2H-MoS₂ (space group P63/mmc) with Nb replacing 3.12% of the Mo atoms (5.8×10²⁰ cm⁻³), bulk layered structure, periodically repeated neutral impurities, r2SCAN+rVV10 lattice of the pure host, spin-orbit coupling not included | HSE06 on r²SCAN+rVV10 geometries (remark: not checked against measurements) | E_VBM − E_F of the pure host at equal hole concentration with a homogeneous compensating background charge 0.356 eV
α-cristobalite SiO₂(101) surface with 4.9 single silanol groups per nm², band of the Si-O stretch of OH bonded to Si and Zr (one mode per cell) at the reacting site after the step O-SiMe3* + ZrCl4 → O-ZrCl3* + SiMe3Cl (earlier: SiMe3(NMe2) binds at O-H and loses NMe2 as HNMe2), 1.6 nm² supercell | rev-vdW-DF2 (remark: the product may have lower forms) | mean length of the bonds involved in the stretch 1.684 Å
wurtzite GaN in P63mc, Mg on Ga's site next to Mn on Ga's site, charge +1, spin 1, about Cs symmetry | PBEsol on HSE06 geometries | total spin population on the Ga atoms 0.12 electrons | total spin population on the Mg atoms 0.01 electrons | total spin population on the Mn atoms 1.76 electrons | total spin population on the N atoms 0.11 electrons
Ge(100)-(2×1) with coadsorbed OH and H (one pair per dimer, all OH along one edge of the dimer row), band of the Ge-O stretch of OH bonded to Ge (2 modes per cell) at the reacting site after the step O-H* + MoO2Cl2 → O-MoO2Cl* + HCl, 1.3 nm² supercell | DFT (PBEsol) (remark: not checked against measurements; the product may have lower forms; rough, from few k-points) | integrated IR absorption intensity per cell, summed over both in-plane polarisations 170 km/mol
polar orthorhombic (Pca21) ZrO2 with Sr on 3.12% of the cation sites, compensating vacancies on 1.56% of the O sites and uncompensated vacancies on 1.56% of the O sites, stress-free, one quasi-random Zr31SrO62 cell, single domain, axis 1 the long one and 3 along the polarization as counted from fluorite | DFT (r2SCAN) (remark: not checked against measurements) | stress-form piezoelectric constant (e33) -1.48 C m⁻² | stress-form piezoelectric constant (e31) -1.52 C m⁻² | stress-form piezoelectric constant (e32) -1.78 C m⁻² | stress-form piezoelectric constant (e15) -0.24 C m⁻² | stress-form piezoelectric constant (e24) 0.69 C m⁻²
non-polar Pbcn phase of HfO₂ with 6.25% of the cations replaced by Sn, epitaxially strained to the (001) plane of the polar phase at 0% biaxial strain, in its own lowest-energy orientation, single Hf₃₀Sn₂O₆₄ SQS | HSE06 on r²SCAN+rVV10 geometries (remark: not checked against measurements) | film energy relative to the polar orthorhombic phase (Pca2_1) film -15.0 meV per formula unit
rutile tin(IV) oxide, substitutional chromium impurity at the tin site (Cr_Sn), charge 0, spin 1, about D2h symmetry, nucleus: Sn with 6 O at 2.06 to 2.08 Å, 3.69 Å from the atom with the most spin, mean of 4 alike | hybrid DFT (HSE06) (remark: the isotropic part lacks core polarization) | isotropic ¹¹⁹Sn hyperfine coupling constant A_iso -27.1 MHz | anisotropic ¹¹⁹Sn hyperfine coupling constant b (A∥ = a + 2b) -1.16 MHz
the reaction Rh(acac)(cod)* → Rh(CH3C(O)CHC(CH2)O)(cod)* + H* on Rh(100), acac: acetylacetonate, cod: 1,5-cyclooctadiene | harmonic transition-state theory on optB88-vdW//rev-vdW-DF2 (remark: the same calculation in rev-vdW-DF2 missed its lab check on barriers) | decadic logarithm of the forward rate coefficient in s⁻¹ at 200 °C 7.2 | decadic logarithm of the forward rate coefficient in s⁻¹ at 300 °C 8.1 | decadic logarithm of the forward rate coefficient in s⁻¹ at 400 °C 8.7 | log10 of the reactive sticking probability at 300 °C 0.0
MgO in Fm-3m, Hg on Mg's site, charge -1, spin 1/2, about Oh symmetry, nucleus: O with 6 Mg at 2.08 to 2.13 Å, 4.74 Å from the atom with the most spin, mean of 24 alike | r²SCAN on HSE06 geometries (remark: in a test radical the isotropic part was over 25% off the all-electron value) | ¹⁷O isotropic hyperfine coupling constant -4.86 MHz | A_dip(¹⁷O) (A∥ = A_iso + 2A_dip) -0.21 MHz
F/Cu(111) at a coverage of 6.1 atoms/nm², recoil ejection of F from the surface, 0.66 nm² slab at 0 K, outermost F launched along the outward normal, 3 bonds to substrate Cu | r²SCAN molecular dynamics (remark: this method missed its lab check on differences between elements' cohesive energies) | critical recoil energy 4.17 eV | ratio of threshold recoil energy to frozen-atom removal energy 1.04
amorphous InGaO_x (In/Ga = 1/1), In atom (bonded to 5 O; to 6 O without the defect; 2.63 Å from the defect) at an O vacancy (charge 0; the missing O was bonded to 3 In and 1 Ga; nearest metals Ga at 1.6 Å, In at 2.1 Å, In at 2.3 Å, In at 2.6 Å and In at 3.2 Å) | DFT (r2SCAN) (remark: such values missed their lab check, which had only other elements; a learned potential made the glass) | ¹¹⁵In C_Q 227 MHz | electric-field-gradient (EFG) asymmetry η 0.80
gas-phase proton-transfer reaction PtH(CH₃)(CO)₂ + H₂ → PtH₂(CO)₂ + CH₄ | PW6B95-D3(BJ)//ωB97X-D3(BJ) (remark: the same calculation in ωB97M-V missed its lab check on transition metals' reaction enthalpies) | enthalpy change from reactants to products at 298 K -66.6 kJ mol⁻¹
gas-phase dissociation Y(NEtMe)2(OH)⁻ → Y(NEtMe)2 + OH⁻ | ωB97M-V//ωB97X-D3(BJ) (remark: not checked against measurements) | dissociation energy D_0 4.05 eV
gaseous PtF6, name: platinum hexafluoride | G0W0@ωB97X-D3(BJ)//ωB97X-D3(BJ) (remark: not checked against measurements) | IE of occupied level 19, numbered from the top with degenerate levels merged 38.0 eV | IE of occupied level 20, numbered from the top with degenerate levels merged 38.6 eV
gas-phase protolysis Ti(CH3)2Cp2 + HI → Ti(CH3)Cp2I + CH4 | transition-state theory with Eckart tunneling on ωB97M-V//ωB97X-D3(BJ) (remark: this method missed its lab check on rates) | decadic logarithm of the fraction of reactive collisions in the infinite-pressure limit at 100 °C -7.0 | decadic logarithm of the fraction of reactive collisions in the infinite-pressure limit at 200 °C -6.7 | decadic logarithm of the fraction of reactive collisions in the infinite-pressure limit at 300 °C -6.4 | decadic logarithm of the fraction of reactive collisions in the infinite-pressure limit at 400 °C -6.2
ZrO₂(-111) (monoclinic, clean surface), C atom (in C2H6N; bonded to 3 H and N; one of 2 alike) of the adsorbed product of the step Hf(NMe2)4 → Hf(NMe2)3* + NMe2*, adsorbed at a surface density of 0.75 × 10¹⁴ per cm² | r²SCAN ΔSCF on r²SCAN+rVV10 geometries (remark: not checked against measurements; the product may have lower forms) | C 1s CLS referenced to C bonded to 3 H and N in free Hf(NMe2)4, average of 8 like atoms -1.14 eV | ΔE_IS(C 1s) relative to C bonded to 3 H and N in gaseous Hf(NMe2)4, averaged over 8 such atoms 0.01 eV | C 1s CLS final-state contribution (ref. C bonded to 3 H and N, gaseous Hf(NMe2)4, mean over 8 such atoms) -1.15 eV
bare Ir(111) substrate, ordered monolayer of the carboxylic acid C7HF5O2 (R-COOH → RCOO* + ½ H2, R = pentafluorophenyl), 3.14 × 10¹⁴ molecules/cm², 2 per cell | rev-vdW-DF2 (remark: not checked against measurements; a thicker slab probably binds a little more strongly) | reaction energy per molecule relative to the uncoated surface and gas-phase molecules (negative = favorable) -1.21 eV | SAM formation energy per area vs the unfunctionalized surface and gas-phase precursor (favorable when negative) -3.8 eV/nm²
β-Si₃N₄(0001) surface with 6.0 NH₂/nm² and 6.0 NH/nm², reaction N-WF3(NH2)2* + NH3 → N-WF2(NH2)3* + HF (co-reactant's ligand exchange; following N-H* + WF6 → N-WF5* + HF and then N-WF5* + NH3 → N-WF4(NH2)* + HF and then N-WF4(NH2)* + NH3 → N-WF3(NH2)2* + HF; the grafted W is bonded to one N of the surface; one surface proton has also moved), 1.50 nm² surface cell | r²SCAN+rVV10 (remark: this method missed its lab check on barriers; a higher saddle may lie on the way) | ΔE‡ relative to separated reactants 0.45 eV | barrier for the reverse step from an intermediate 0.58 eV
Ru atom inserted into amorphous ZrSiO₄, total cell charge 0, mean over cells of the lowest-energy site | HSE06 on r²SCAN geometries (remark: not checked against measurements; a learned potential made the glass) | solution energy referenced to the isolated Ru atom -2.26 eV
RuTi in Pm-3m, cubic, lanthanum diffusion via vacancies, from substitutional La on the Ru sublattice plus an Ru vacancy, the most stable pair having La on an Ti site | RPBE on r²SCAN geometries (remark: not checked against measurements; a structure wasn't relaxed in its final electronic state; an upper bound; activation energies built on it missed their lab check) | E_m (3D) 4.25 eV | maximum saddle-point energy of the dopant-moving jumps, with the lowest dopant–vacancy pair as zero 2.52 eV
near-interface O vacancy at the nitrided SiO₂/Si(110) interface, d = 0.6 Å from interface 1 into a-SiO₂, local coordination 2 × Si | TASK (remark: one site in one model; shallow levels aren't counted) | stable charge state throughout the Si band gap 0.00 e
wurtzite Al₀.₇₅Sc₀.₂₅N with Si on 2.08% of the cation sites and C on 2.08% of the anion sites, unstressed, one Al₃₅Sc₁₂SiCN₄₇ SQS, uniform polarity inversion across the flat-layer hexagonal state | DFT-LDA (remark: not checked against measurements) | ΔE_sw (switching barrier) 91.6 meV per formula unit | ΔE between final and initial polarization states, E_final − E_initial, with dopants kept on their original sites 17.6 meV per formula unit | P_s along c (ΔP/2) 117.3 μC cm⁻²
HfO₂ (monoclinic, P21/c) with anion-site fractions of 1.56% N and 1.56% H, relaxed lattice, Hf₃₂O₆₂NH simulation cell | r²SCAN+rVV10 (remark: not checked against measurements) | bulk modulus K (VRH) 203 GPa | shear modulus (Voigt–Reuss–Hill average) 104 GPa
amorphous In-Ga-Zn-O (In:Ga:Zn = 2:1:1), O atom (bonded to 4 In; 4.00 Å from the defect) at an O vacancy holding one H (charge +1; as H on metal; the missing O was bonded to 1 In, 2 Ga and 1 Zn; nearest metals Ga at 1.8 Å, Zn at 1.8 Å, In at 2.2 Å, Ga at 2.9 Å and In at 3.7 Å) | DFT (r2SCAN) (remark: not checked against measurements; a learned potential made the glass; without the cell's charged background, about 0.2 eV higher per unit of positive charge; with the core hole its sign may differ) | initial-state O 1s core-level binding energy shift relative to the O average in the defect-free film 0.17 eV | initial-state O 1s core-level binding energy shift relative to the same atom in the defect-free structure -0.03 eV
gas-phase formation of Ta(CH₃O)₄(CH₃) and Al(CH₃O)(CH₃)₂ from Ta(CH₃O)₅ and Al(CH₃)₃ via ligand exchange | r²SCAN-D4//ωB97X-D3(BJ) (remark: not checked against measurements) | enthalpy change from reactants to products at 298 K 0.5 kJ mol⁻¹
CH₃O* dissociation to CH₃* + O* on the HfN(100) surface exposing both Hf and N | harmonic transition-state theory on r²SCAN+rVV10//rev-vdW-DF2 (remark: the same calculation in rev-vdW-DF2 missed its lab check on barriers) | decadic logarithm of the forward rate coefficient in s⁻¹ at 200 °C -8.6 | decadic logarithm of the forward rate coefficient in s⁻¹ at 300 °C -5.0 | decadic logarithm of the forward rate coefficient in s⁻¹ at 400 °C -2.4 | lg(k_rev/s⁻¹) at 300 °C, site-normalised, unit coverages -12.5
β-gallium sesquioxide, substitutional lithium impurity at the gallium site (Li_Ga), charge +1, spin 3/2, on the Ga site with 4 O at a mean 1.84 Å, about Cs symmetry, nucleus: Ga with 4 O at 1.83 to 1.86 Å, 5.33 Å from the atom with the most spin | DD-PBE0 on HSE06 geometries (remark: the ground state is unsure; the isotropic part lacks core polarization) | Fermi contact term for ⁶⁹Ga -12.2 MHz | dipolar hyperfine coupling T(⁶⁹Ga) (A∥ = A_iso + 2T) 0.30 MHz
amorphous La2Si2O7, reaction La-O + HCl → La-Cl + H-O of one molecule with one La-O bond, at one 2.46 Å bond picked as typical, with the attacked La bonded to 6 O, and the leaving O to 1 Si and 2 La at angles of 120° and 132° to the bond | r²SCAN on r²SCAN+rVV10 geometries (remark: the same calculation in r2SCAN+rVV10 missed its lab check on reaction energies; a learned potential made the glass; other bonds change too; the search is unsure in glasses with a metal; the molecule falls apart with no barrier) | ΔE_r with respect to the isolated gas molecule and the empty glass host (exothermic if < 0) 0.24 eV
ZrSSe (Se-Zr-S from the bottom) on PtSe₂ bilayer in AbC BcA stacking, atomic planes listed from the bottom, A/B/C for anions, layers strained to share one in-plane unit cell | rev-vdW-DF2 with spin-orbit coupling (remark: not checked against measurements) | VB maximum position w.r.t. the vacuum above the slab (at 0.21 of the Γ→K segment) -5.655 eV | layer 1 character of the valence-band maximum (bottom layer = 1) 88 % | layer 2 character of the valence-band maximum (bottom layer = 1) 12 % | M-point conduction-band minimum (CBM) measured from the upper-surface vacuum level -5.343 eV | projected weight of the lowest-energy conduction band state on layer 1 from the bottom 1 % | projected weight of the lowest-energy conduction band state on layer 2 from the bottom 99 %
cleavage of SiH₄* into SiH₃* and H* on the (0001) face of ruthenium predosed with 3.1 Me-amd per square nanometre, 1.59 nm² cell, Me-amd: N,N'-dimethylacetamidinate | r²SCAN+rVV10//rev-vdW-DF2 (remark: the same calculation in rev-vdW-DF2 missed its lab check on clean surfaces' barriers) | activation barrier for the back reaction starting from separately adsorbed products 0.74 eV
bare Al(111) substrate, ordered monolayer of the amine C4H11N (R-NH2 → RNH2*, R = butyl), 4.15 × 10¹⁴ molecules/cm², 2 per cell | rev-vdW-DF2 (remark: this kind of calculation missed its lab check; such tilts were far too large) | average cant angle of the tails, measured from the surface normal 10.5 °
P63mc ZnO containing 2.6×10²¹ cm⁻³ of Hf_Zn substitutional defects (6.25% of Zn sites), periodically repeated neutral impurity with 3m point symmetry, at the pure host's r2SCAN lattice constants, SOC not included | HSE06 on r²SCAN geometries (remark: this method missed its lab check; another form is close in energy, and other methods may prefer it) | absorption-edge blueshift of the pristine host in the rigid-band approximation (RBA) at equivalent electron doping 2.791 eV | optical mass for the same number of electrons added to the frozen bands of the undoped host 0.668 mₑ | ħω_p (unscreened, undoped host in the RBA, equal electron density) 3.31 eV